First-principles data

- clean (100) face of silicon with p(2×2)-ordered buckled dimers, band of the umbrella of CH3 bonded to C (mixed with the wag of CH2 bonded to C and N; 5 modes per cell) at the reacting site after the step Hf(NEtMe)4 → Hf(NEtMe)3* + NEtMe*, supercell cross-section 1.2 nm²: rev-vdW-DF2 (remark: the product may have lower forms) intensity-weighted band center in the harmonic approximation 1342 cm-1
- α-quartz SiO2 (P3221), interstitial B, charge +3, C2 symmetry, local vibrational mode: the highest of 4, in a phonon gap: DFT (r2SCAN) (remark: its lab check passed, but had no case like this) harmonic wavenumber 988 cm-1, harmonic LVM frequency for ¹⁰B instead of ¹¹B at the defect B site 1002 cm-1